Simulation summary

monoclinic Cu$_{2}$CdGeTe$_{3}$S (space group No. 8) by r2SCAN+rVV10 -> shear modulus G 23.6 GPa, E 62.6 GPa, ν 0.32, calculated density 5.85 g/cm3, bulk modulus of elasticity 59.3 GPa, A^U 0.85